We ran r2SCAN+rVV10 on CeCsP<sub>2</sub>S<sub>6</sub> (P2<sub>1</sub>/c, No. 14) and found that its spacing between the uppermost valence band and the next one of like spin is 0.00 eV and its energy distance to the opposite-spin VBM is 0.01 eV.
When Cl<sub>6</sub>CoLi<sub>2</sub>Mg (R3, No. 146) is calculated with r2SCAN+U, the spacing between the uppermost valence band and the next one of like spin is 0.06 eV.
When Na<sub>2</sub>Pb<sub>3</sub>Se<sub>6</sub>U (C2/m, No. 12) is calculated with r2SCAN+rVV10, the spacing between the uppermost valence band and the next one of like spin is 0.09 eV.
We ran r2SCAN+U+rVV10 on Cl<sub>4</sub>F<sub>2</sub>Rb<sub>2</sub>W (C2/m, No. 12) and found that its spacing between the uppermost valence band and the next one of like spin is 0.50 eV.
When beta-As<sub>2</sub>Ni<sub>2</sub>O<sub>7</sub> (C2/m, No. 12) is calculated with r2SCAN+U, the spacing between the uppermost valence band and the next one of like spin is 0.00 eV.
We ran r2SCAN+U on Ba<sub>3</sub>MnO<sub>9</sub>Pu<sub>2</sub> (P-3m1, No. 164) and found that its spacing between the uppermost valence band and the next one of like spin is 0.00 eV.
When Al<sub>2</sub>Cl<sub>8</sub>Pu (C2/c, No. 15) is calculated with r2SCAN+rVV10, the spacing between the uppermost valence band and the next one of like spin is 0.00 eV.
When AgCa<sub>2</sub>CoN<sub>2</sub> (Pmmm, No. 47) is calculated with r²SCAN, the spacing between the uppermost valence band and the next one of like spin is 0.39 eV.
When Ag<sub>2</sub>F<sub>8</sub>SrZn (P-1, No. 2) is calculated with r²SCAN, the spacing between the uppermost valence band and the next one of like spin is 0.05 eV.
We ran r²SCAN on Ca<sub>4</sub>Cu<sub>5</sub>O<sub>10</sub> (Cmme, No. 67) and found that its spacing between the uppermost valence band and the next one of like spin is 0.00 eV.
We ran r2SCAN+U on Ni<sub>2</sub>O<sub>12</sub>S<sub>3</sub> (R-3, No. 148) and found that its spacing between the uppermost valence band and the next one of like spin is 0.00 eV.
When Ba2UAs3 (C2/m) is calculated with r2SCAN+rVV10, the spacing between the uppermost valence band and the next one of like spin is 0.00 eV.